Calculated properties

Q: What does DFT (PBEsol) give for SrCaNi2Al6 in Amm2 (on the lattice of SrCaPt2Al6)?
A: The N(E) within ~0.2 eV of E_F is 0.532 states/eV per atom.

Q: What does DFT (PBEsol) give for Hf2AlN in R3m, rhombohedral?
A: The N(E) within ~0.2 eV of E_F is 0.361 states/eV per atom and the ⟨v_F⟩ is 4.959 10⁵ m/s.

Q: What does hybrid DFT (HSE06) give for AlB2 (aluminum diboride) in P6/mmm, hexagonal?
A: The N(E) within ~0.2 eV of E_F is 0.107 states/eV per atom.

Task: estimate the DFT (PBEsol) result for Ti2InAl in P4/mmm (-0.8% biaxial strain in the (100) plane).
Answer: N(E) within ~0.2 eV of E_F 0.846 states/eV per atom, ⟨v_F⟩ 3.041 10⁵ m/s, strain energy per atom 1.619 meV atom⁻¹ and mean in-plane stress (negative in compression) -1.845 GPa

Q: What does rev-vdW-DF2 give for SnTe2 (tin ditelluride) in R-3m, rhombohedral?
A: The N(E) within ~0.2 eV of E_F is 0.761 states/eV per atom, the ⟨v_F⟩ is 5.426 10⁵ m/s, the second-order elastic constant C11 is 51.35 GPa, the second-order elastic constant C12 is 33.60 GPa, the second-order elastic constant C13 is 31.66 GPa and the second-order elastic constant C33 is 73.16 GPa.

Task: estimate the r2SCAN+SOC result for CeCoNiAs2 in P4/nmm, tetragonal.
Answer: N(E) within ~0.2 eV of E_F 0.745 states/eV per atom

Q: What does DFT (PBEsol) give for V2Pt3 in Immm (-3% biaxial strain in the (100) plane)?
A: The N(E) within ~0.2 eV of E_F is 0.821 states/eV per atom, the strain energy per atom is 48.43 meV atom⁻¹ and the mean in-plane stress (negative in compression) is -18.57 GPa.

Q: What does GW (G0W0 from PBEsol) give for VRh in P4/mmm (+3.38% shear strain between [110] and [001])?
A: The N(E) within ~0.2 eV of E_F is 1.034 states/eV per atom and the ⟨v_F⟩ is 4.354 10⁵ m/s.

Q: What does hybrid DFT (HSE06) give for SrMgIn2Ga2 in P-3m1?
A: The N(E) within ~0.2 eV of E_F is 0.381 states/eV per atom.

Task: estimate the DFT (LDA) result for HfTi2Ta2N5 in R-3m, rhombohedral (remark: doubtful).
Answer: N(E) within ~0.2 eV of E_F 0.375 states/eV per atom

Q: What does DFT (r2SCAN) give for KHg4Bi3 in P4/mmm, tetragonal?
A: The N(E) within ~0.2 eV of E_F is 0.360 states/eV per atom.

Q: What does TM give for Sc2NiAl3 in R-3m, rhombohedral?
A: The N(E) within ~0.2 eV of E_F is 0.745 states/eV per atom.

Q: What does HISS give for Mg5Zn in Amm2, orthorhombic (under biaxial strain of +2% in the (100) plane)?
A: The N(E) within ~0.2 eV of E_F is 0.305 states/eV per atom, the strain energy per atom is 4.615 meV atom⁻¹ and the mean in-plane stress (negative in compression) is 1.617 GPa.

Q: What does hybrid DFT (HSE06) give for La6SnPb2 in Amm2, orthorhombic (using the La6GePb2 cell parameters)?
A: The N(E) within ~0.2 eV of E_F is 0.728 states/eV per atom.

Q: What does DFT (LDA) give for RhRu7 in Fm-3m, cubic?
A: The N(E) within ~0.2 eV of E_F is 1.018 states/eV per atom.

Q: What does DFT (LDA) give for Pd2AuSn in P4/mmm?
A: The N(E) within ~0.2 eV of E_F is 0.641 states/eV per atom and the ⟨v_F⟩ is 4.351 10⁵ m/s.

Q: What does vdW-DF2 give for NbCu8 in I4/mmm, tetragonal?
A: The N(E) within ~0.2 eV of E_F is 0.702 states/eV per atom.

Task: estimate the mBEEF result for Fe2Pd3Ni3 in Pmmm.
Answer: N(E) within ~0.2 eV of E_F 0.572 states/eV per atom, spin polarization near the Fermi level -52.91 % and largest single-site spin moment (m_max) 3.347 μ_B

Q: What does GAM give for Yb3InC in Pm-3m, cubic (-1.5% uniaxial deformation along [111])?
A: The N(E) within ~0.2 eV of E_F is 1.466 states/eV per atom, the strain energy per atom is 1.162 meV atom⁻¹ and the stress along the uniaxial loading direction (positive for tension) is -0.751 GPa.

Task: estimate the SOGGA result for CuZnO2 in P3m1, trigonal.
Answer: N(E) within ~0.2 eV of E_F 0.679 states/eV per atom and ⟨v_F⟩ 2.160 10⁵ m/s

Task: estimate the BEEF-vdW result for RuPt4Ni3 in I4/mmm, tetragonal.
Answer: N(E) within ~0.2 eV of E_F 1.616 states/eV per atom, spin polarization near the Fermi level -42.07 % and largest single-site spin moment (m_max) 0.702 μ_B

Q: What does hybrid DFT (HSE06) give for CoNi4Cu2 in C2/m, monoclinic (remark: doubtful: the cell isn't fully relaxed)?
A: The N(E) within ~0.2 eV of E_F is 0.269 states/eV per atom, the spin polarization near the Fermi level is -22.73 % and the largest single-site spin moment (m_max) is 2.151 μ_B.

Q: What does rev-vdW-DF2 give for VTe2 (vanadium ditelluride) in P63mc, hexagonal?
A: The N(E) within ~0.2 eV of E_F is 0.662 states/eV per atom, the spin polarization near the Fermi level is -0.62 %, the largest single-site spin moment (m_max) is 0.799 μ_B, the magneto-crystalline anisotropy energy per atom (positive values indicate an easy axis) is -0.183 meV atom⁻¹, the magnetocrystalline anisotropy energy density (positive for an easy axis) is -1.166 MJ/m³ and the M_orb for the most magnetic atomic species is -0.014 μ_B.

Q: What does mBEEF give for Hf2GaN in R-3m, rhombohedral?
A: The N(E) within ~0.2 eV of E_F is 0.343 states/eV per atom and the ⟨v_F⟩ is 5.495 10⁵ m/s.

Task: estimate the HSEsol result for Sr2Pt3LiSb4 in P-4m2.
Answer: N(E) within ~0.2 eV of E_F 0.299 states/eV per atom

Q: What does DFT (PBEsol) give for SbTe in Fm-3m (on the lattice of AsTe)?
A: The N(E) within ~0.2 eV of E_F is 0.478 states/eV per atom and the ⟨v_F⟩ is 16.09 10⁵ m/s.

Q: What does HSE03 give for Sc5Co4Ge in P4/mmm, tetragonal (using the Sc5Co4Sn cell parameters) (remark: doubtful: it relaxed to a cell whose proportions differ from the given one's by over 8%)?
A: The N(E) within ~0.2 eV of E_F is 0.362 states/eV per atom.

Task: estimate the r2SCAN+SOC result for MnTe3 in P21/m.
Answer: N(E) within ~0.2 eV of E_F 0.494 states/eV per atom, largest single-site spin moment (m_max) 3.384 μ_B and maximum on-site orbital magnetic moment (absolute value) 0.041 μ_B

Q: What does DFT (PBEsol) give for PuAsTe in P4/nmm?
A: The N(E) within ~0.2 eV of E_F is 2.411 states/eV per atom, the spin polarization near the Fermi level is 90.53 % and the largest single-site spin moment (m_max) is 4.683 μ_B.

Task: estimate the DFT (PBEsol) result for FeCo3 in P4/mmm, tetragonal.
Answer: N(E) within ~0.2 eV of E_F 1.056 states/eV per atom, spin polarization near the Fermi level -72.33 % and largest single-site spin moment (m_max) 2.660 μ_B

Task: estimate the hybrid DFT (HSE06) result for Ga2Sb2NP3 in P3m1, trigonal.
Answer: N(E) within ~0.2 eV of E_F 0.121 states/eV per atom

Q: What does TPSS give for Pt5Cu in Amm2?
A: The N(E) within ~0.2 eV of E_F is 1.540 states/eV per atom.